| compound | space group | case | functional | HSE06 conduction band offset relative to silicon [eV] | hole barrier height from Si (HSE06) [eV] | min(CBO, VBO) vs. Si (HSE06) [eV] |
|---|---|---|---|---|---|---|
| CsGa(SeO4)2(0001) surface | P-3 | against: Si | band alignment (HSE06, as a correction to r²SCAN+rVV10) | 2.84 | 1.38 | 1.38 |